crystal & symmetry & system & theory & defect's donor level by DD-RSH-CAM, below the conduction-band bottom [eV] & defect's deepest level by DD-RSH-CAM, from the nearer band edge [eV] \\
\hline
Sr$_5$Bi$_3$N (strontium bismuth nitride) & I4/mcm & $\mathrm{Sr_{i}}$ & the study of a defect in DD-RSH-CAM (in r2SCAN+rVV10's lattice) & 0.17 & 0.32 \\